First-principles data

## a-Si3N4 with 4.3 NH2/nm² and 4.3 NH/nm², HfI4 adsorbed on a full inhibitor layer of acetic acid (bound by AcOH + NH2* → C2H3O2* + NH3; 4.3 per nm²), less one molecule per cell,, surface cell area 1.16 nm²
r²SCAN+rVV10 results
remark: not checked against measurements; one patch of a glass that a learned potential made; the slab has a lower form
molecular adsorption energy (negative if bound): -1.84 eV

## methylated amorphous SiO2 (a model of SiOCH), with 2.8 Si-CH3 and 1.4 OH per nm², H2 adsorbed on a full inhibitor layer of methanesulfonic acid (bound by MeSO3H + OH* → CH3SO3* + H2O; 0.7 per nm²), 1.45 nm² cell
ωB97M-V//r²SCAN+rVV10 results
remark: r2SCAN+rVV10 missed its lab check on layers' densities and losses; one patch of a glass that a learned potential made; the slab may have a lower form
molecular adsorption energy (negative if bound): -0.09 eV

## clean ruthenium (0001) surface, tricarbonyl(trimethylenemethane)ruthenium adsorbed on a full inhibitor layer of butylamine (bound by BuNH2 → C4H10N* + ½ H2; 2.5 per nm²), less one molecule per cell,, surface cell area 1.57 nm²
rev-vdW-DF2//r²SCAN+rVV10 results
remark: not checked against measurements
molecular adsorption energy (negative if bound): -3.39 eV

## bare W(110), NH3 adsorbed on a full inhibitor layer of (dimethylamino)trimethylsilane (bound by SiMe3(NMe2) → SiC5H14N* + ½ H2; 2.0 per nm²), 1.48 nm² cell
optB88-vdW//r²SCAN+rVV10 results
remark: r2SCAN+rVV10 missed its lab check on layers' densities and losses; includes a rearrangement of the surface
molecular adsorption energy (negative if bound): -0.38 eV